First-principles data

1. Cu6GaBi (space group P-6m2, #187), +1% biaxial strain in (0001), no Poisson relaxation: GGA-PBE average nearest-neighbour interatomic distance 2.603 Å, shortest bond length from Bi to its first coordination sphere 2.813 Å, maximum distance from Bi to its first-shell neighbors 2.866 Å
2. W3NbO8 (space group P2/m, #10): r²SCAN mean density of states in a window of roughly ±0.4 eV centred on E_F 0.340 states/eV per atom
3. TiVO4 (space group Cm, #8), -1.2% (010) biaxial strain: GGA-PBE largest local magnetic moment (spin contribution) 0.717 μ_B, strain energy 3.528 meV/atom, mean in-plane stress σ_∥ (positive = tensile) -3.928 GPa
4. sigma-Ni2P2O7 (space group P21/c): HSEsol (remark: not the ground state) magnetic moment per atom 0.36 μB/atom